We ran r2SCAN meta-GGA on K4MgSn2Zn (C2/m, #12) and found that its energy above the convex hull is 0.0 meV/atom, its cohesive energy (E_coh) is 1.89 eV atom⁻¹, its calculated density is 2.71 g/cm3 and its heat of formation with spin-orbit effects included is -0.252 eV atom⁻¹. We ran r2SCAN meta-GGA on PdGe (P63/mmc) and found that its ΔHf is -0.3 eV atom⁻¹.